Task: estimate the r2SCAN+rVV10 shifted to the HSE06 gap result for ErSm₂K₃S₆ [C2/m].
Answer: index of refraction at 589 nm for light polarized perpendicular to the ab-plane 2.17, n_b(589 nm) 2.31 and refractive index at 589 nm for light polarized along a 2.31